Within DFT (r2SCAN), PtPdK2RbCsTe4 in P1, #1 is found to have an excess enthalpy over a mechanical mixture of C2 CsRbK2Pt2Te4 and C2 CsRbK2Pd2Te4 of 1.796 meV per atom.